Computed values

formula  symmetry  case  functional  remark  result  measured
MgSnSeTe  P-6m2  -  HSEsol  -  calculated band gap 0.00 eV  -
Li2NiSiO4  Fmm2  -  rigid-ion Morse (force field)  doubtful: it relaxed to a cell whose proportions differ from the given one's by over 8%  isotropic shear modulus μ (Hill approximation) 46.66 GPa; Young's modulus (Voigt–Reuss–Hill average) 124.3 GPa; highest Γ-point phonon frequency of the simulation cell 891.2 cm⁻¹; isotropic Poisson ratio (VRH) 0.332; polycrystalline longitudinal sound velocity 7.476 km/s; transverse elastic wave velocity in the polycrystal 3.748 km/s  -
mercury cadmium telluride (Hg2CdTe3)  C2  (001) plane strained biaxially by +2.4%  LDA  -  total energy per atom referenced to zero strain 4.766 meV atom⁻¹; direction-averaged in-plane stress σ_ip (positive for tension) 1.060 GPa  -
silver manganese nickel oxide (Ag6MnNi2O6)  C2/c  -  PBE+U  -  maximum spin magnetic moment on a single atom 4.560 μ_B  -
chlorargyrite (AgCl)  -  uniaxially strained by +3% along [001], zero transverse strain  r2SCAN+D4  -  lowest zone-center optical phonon frequency (negative if imaginary) 84.62 cm⁻¹; mean electronic dielectric constant ε_∞ 4.482  unstrained AgCl (Fm-3m): electronic permittivity 4.04 (square of refractive index)
vacancy-ordered double perovskite Cs2HfCl6  -  -  PBE  without LO-TO splitting  highest-frequency Γ mode without LO–TO splitting 315 cm⁻¹  -
Ge2SbAsTe5  P3m1  -  revPBE  doubtful: the gap is so narrow that the bands may be inverted  electron effective mass m* 0.11 m_0  -
molybdenum tungsten oxide (MoWO6)  P4/mmm  (001) plane strained biaxially by +1.5%  LDA  -  lowest zone-center optical phonon frequency (negative if imaginary) -674.7 cm⁻¹  -